First-principles data

trigonal PdAuSn₂ (#164), under uniaxial strain of -1% in the [0001] direction | CHGNet 0.3.0 (machine-learned potential) | V/N: 22 Å³/atom
orthorhombic Pb₃ZrHf₂O₉ (#65) | LAK (remark: doubtful: it includes the strain energy of another functional's geometry) | enthalpy of formation: -2.9 eV per atom
Re3Mn3In2C2 (Pmmm) | r2SCAN (remark: not the ground state; doubtful) | relative energy vs. P4mm ordering: -26.07 meV/atom
rhombohedral BaPb₂C₂O₆F₂ (#166), biaxially strained by -2.25% in the (101̄0) plane | rev-vdW-DF2 | calculated Eg: 4.0 eV
η-AuSn₄ (#68), biaxially strained by -0.8% in the (010) plane | WC | electronic density of states near the Fermi level (within about 0.2 eV): 0.458 states/eV per atom
tetragonal TiCo₂Al (#123), biaxially strained by -1% in the (001) plane | PBE | V/N: 12 Å³/atom
monoclinic CoNiAu₂Sn₄ (#12), biaxially strained by -4.5% in the (001) plane | r2SCAN | unit cell dimension a: 12.17 Å | unit-cell edge length b: 3.935 Å | c: 7.424 Å | density ρ: 10.89 g/cm3 | ⟨dNN⟩: 2.551 Å | shortest Co–neighbor distance in the first coordination shell: 2.541 Å
cubic Pb₂TiMnO₆ (#225) | PBEsol+U (remark: not the ground state) | net magnetic moment μ: 0.3 Bohr magnetons per atom